## amorphous In-Zn-O with In:Zn = 1:2, metal atom (of those within 4 Å) whose 1s level changes most at interstitial H (charge +1)
DFT (r2SCAN) results
remark: such values missed their lab check; a learned potential made the glass; some sites aren't minima in HSE06; some sites include a lasting rearrangement of the glass
zinc-67 quadrupolar coupling magnitude C_Q averaged across 21 sites where the atom is zinc: 23.2 MHz
⁶⁷Zn C_Q magnitude (min of 21 Zn sites): 8.5 MHz
largest absolute ⁶⁷Zn quadrupole coupling constant C_Q among 21 sites occupied by Zn: 51.7 MHz
spread (1 s.d.) in the absolute value of the nuclear quadrupole coupling constant C_Q of ⁶⁷Zn among 21 sites where the atom is zinc: 9.9 MHz
size of the quadrupole coupling C_Q of ⁶⁷Zn, mean over the 17 sites where it's bonded to 4 O: 21.8 MHz
size of the quadrupole coupling C_Q of ⁶⁷Zn, mean over the 3 sites where it's bonded to 5 O: 21.8 MHz